Calculated properties

crystal  symmetry  theory  G [GPa]  E-modulus [GPa]
KLu2CuO4  P-3m1  r2SCAN meta-GGA  46  121
TiNbSi2Te2  P4mm, #99  r2SCAN+rVV10  40  97
iridium selenide (Ir5Se8)  C2/m, #12  r2SCAN+rVV10  49  124
AgCuHgGaS4  I-4, #82  r2SCAN meta-GGA  19  52
Zn12GaAl3Sb8Te10  P1, #1  r2SCAN+rVV10  25  64
intermetallic Tb3Al  R-3m, #166  r2SCAN meta-GGA  34  83
beta-CdP2  -  r2SCAN meta-GGA  30  78
Ir4TeSe5  P21212, #18  r2SCAN+rVV10  82  210
calcium thorium vanadium oxide (CaThV2O8)  I-4, #82  r2SCAN+U  55  144
barium lead oxide (Ba2Pb3O8)  C2/m, #12  r2SCAN meta-GGA  28  75
LiSiB6  Imma, #74  r2SCAN+rVV10  148  341
thallium barium tin telluride (Tl2BaSnTe4)  Ama2, #40  r2SCAN+rVV10  7  18
MgZn3Sb4  P21  r2SCAN meta-GGA  29  72
Y2BiSbTe2  P4/nmm  r2SCAN+rVV10  37  93
SnBrF  P21/c  r2SCAN meta-GGA  8  19
intermetallic Cu5AgBe4  P4/m, #83  r2SCAN meta-GGA  41  113
intermetallic Li4Au2InSn  P-4m2, #115  r2SCAN meta-GGA  25  66
Cu2HgGeTe3S  Cm  r2SCAN+rVV10  23  61
intermetallic YAg3In2  P-3m1, #164  r2SCAN meta-GGA  21  57
wurtzite-stannite Cu2HgSiSe4  -  r2SCAN meta-GGA  26  68
AcOF  F-43m, #216  r2SCAN meta-GGA  50  132
vanadium molybdenum carbide (V3Mo3C5)  Cm, #8  r2SCAN meta-GGA  162  401
Cu2Ta4O11  C2221  r2SCAN+U  38  106
SrPbO2  P21/m  r2SCAN+rVV10  19  48
AgZn2Al  Pmm2  r2SCAN meta-GGA  31  84
RaSc2O4  Pnma  r2SCAN meta-GGA  71  181
barium strontium telluride (BaSrTe2)  R-3m, #166  r2SCAN meta-GGA  20  50
scandium titanium hydride (ScTiH4)  P4/mmm, #123  r2SCAN+rVV10  80  194
K3TaNb2(BO3)6  P-1  r2SCAN meta-GGA  36  90
LiBaIrF6  P21/c  r2SCAN meta-GGA  14  37
KTlIn2TeSe3  C2  r2SCAN+rVV10  16  40
bismuth niobium telluride (Bi2Nb3Te5)  I-43m, #217  r2SCAN+rVV10  65  160